DFT results

[DFT-PBEsol] Al3Ti in I4/mmm, Ru on Ti's site, D022 structure (remark: not checked against measurements): ΔE_f relative to the most stable Ru site (Al-rich limit set by E_f = 0 for a native defect) = 0.00 eV, ΔE_f relative to the most stable Ru site (Ti-rich limit set by E_f = 0 for a native defect) = 0.10 eV, E_f − E_f,min for Ru sites at mid-range chemical potentials = 0.00 eV